{"formula": "Co8MoNb3", "sg": "P3m1, no. 156", "xc": "PET-OMat-S (machine-learned potential)", "bulk modulus [GPa]": 195}
{"formula": "Ga3CdZn2V", "sg": "C2/m, no. 12", "xc": "hybrid DFT (HSE06)", "bulk modulus [GPa]": 93}
{"formula": "PtRu6", "sg": "P-3m1, no. 164", "xc": "DFT (PBEsol)", "bulk modulus [GPa]": 336}
{"formula": "TiSi6C7", "sg": "Imm2, no. 44", "xc": "GFN1-xTB (tight binding)", "bulk modulus [GPa]": 191}
{"formula": "CoMgNa2F6", "sg": "R3, no. 146", "xc": "DFT (PBEsol)", "bulk modulus [GPa]": 76}
{"formula": "W4Mn3Cr5Ge2Si2", "sg": "Fmm2", "xc": "MACE-MPA-0 (machine-learned potential)", "bulk modulus [GPa]": 168}
{"formula": "HfBaP2", "sg": "C2/m, no. 12", "xc": "PET-OMat-S (machine-learned potential)", "bulk modulus [GPa]": 74}
{"formula": "Cu2YSi2", "sg": "Fmmm, no. 69", "xc": "hybrid DFT (HSE06)", "bulk modulus [GPa]": 118}
{"formula": "Ta2MoN3", "sg": "P-62m", "xc": "PET-OMAD-S (machine-learned potential)", "bulk modulus [GPa]": 314}
{"formula": "SrCaMo2O8", "sg": "I-4", "xc": "DFT (r2SCAN)", "bulk modulus [GPa]": 79}
{"formula": "La2CaO2", "sg": "I4/mmm, no. 139", "xc": "DFT (LDA)", "bulk modulus [GPa]": 32}
{"formula": "Ag6LaBa2", "sg": "P6/mmm, no. 191", "xc": "MACE-MPA-0 (machine-learned potential)", "bulk modulus [GPa]": 34}
{"formula": "ordered Cs0.25Rb0.25K0.5CaSb", "sg": "I4mm, no. 107", "xc": "PET-OMat-S (machine-learned potential)", "bulk modulus [GPa]": 18}
{"formula": "VNb3B4", "sg": "Pc, no. 7", "xc": "PET-OMat-S (machine-learned potential)", "bulk modulus [GPa]": 261}
{"formula": "RhAsTe", "sg": "P21/c, no. 14", "xc": "DFT (PBEsol)", "bulk modulus [GPa]": 130}
{"formula": "ScZrZn3", "sg": "Cmcm", "xc": "DFT (PBEsol)", "bulk modulus [GPa]": 98}
{"formula": "CuYBC", "sg": "P4/nmm, no. 129", "xc": "SevenNet-0 (machine-learned potential)", "bulk modulus [GPa]": 125}
{"formula": "CoNiRu2Cu3", "sg": "Imm2", "xc": "PET-OMat-S (machine-learned potential)", "bulk modulus [GPa]": 177}
{"formula": "Pt4Ni2Fe3", "sg": "Imm2, no. 44", "xc": "PET-OMat-S (machine-learned potential)", "bulk modulus [GPa]": 180}
{"formula": "AuKTe2", "sg": "P4/mbm, no. 127", "xc": "PET-OMAD-S (machine-learned potential)", "bulk modulus [GPa]": 21}
{"formula": "Hf2AgS4", "sg": "Fd-3m", "xc": "DFT (PBEsol)", "bulk modulus [GPa]": 92}
{"formula": "ordered Al0.8Ga0.2P0.4As0.6", "sg": "Cm, no. 8", "xc": "PET-OMAD-S+D3(BJ) (machine-learned potential)", "bulk modulus [GPa]": 78}
{"formula": "CdMg2Se2Te", "sg": "Cmc21, no. 36", "xc": "DFT (PBEsol)", "bulk modulus [GPa]": 45}
{"formula": "Ni6PdCo5", "sg": "Cmmm, no. 65", "xc": "DFT (PBEsol)", "bulk modulus [GPa]": 230}